elementary step Si₂H₆* → SiH₃SiH₂* + H* on the Si-terminated (210) surface of HfSi (cell with b < c < a) by harmonic transition-state theory on RPBE//rev-vdW-DF2 → log10 of the reaction probability per incident gas molecule at 300 °C -0.2
reaction chd* → cyclo[CH2CHCHCHCHCH]* + H* on Mo(110) precovered with 1.7 PhEt per nm², 1.75 nm² cell, PhEt: ethylbenzene, chd: 1,3-cyclohexadiene by harmonic transition-state theory on rev-vdW-DF2 (remark: this method missed its lab check on clean surfaces' barriers; the layer rearranges into a higher form than its reference, and a lower one may exist; the search may have missed a lower arrangement of the layer; any barrier to entering the layer is left out; may be too fast, as any rise to the separated fragments isn't counted) → log10 of the reactive sticking coefficient at 300 °C, neglecting site blocking by the layer 0.0
Ru(acac)3(ads) → Ru(acac)2(ads) + acac(ads) on CH₃-precovered Ru(101̄5) (4.1 CH₃/nm²), 1.69 nm² cell, acac: acetylacetonate by harmonic transition-state theory on r2SCAN+rVV10//rev-vdW-DF2 (remark: the same calculation in rev-vdW-DF2 missed its lab check on clean surfaces' barriers; any barrier to entering the layer is left out; may be too fast, as any rise to the separated fragments isn't counted) → log10 of the reactive sticking coefficient at 300 °C, neglecting site blocking by the layer 0.0
reaction RhCl(CO)2* → Rh(CO)2* + Cl* on Si-terminated MnP-type RhSi(011) (axes b < a < c) precovered with 7.6 Cl per nm², 1.58 nm² surface supercell by harmonic transition-state theory on optB88-vdW//rev-vdW-DF2 (remark: the same calculation in rev-vdW-DF2 missed its lab check on clean surfaces' barriers; the layer rearranges into a higher form than its reference, and a lower one may exist; any barrier to entering the layer is left out; may be too fast, as any rise to the separated fragments isn't counted) → log10 of the reactive sticking coefficient at 300 °C, neglecting site blocking by the layer 0.0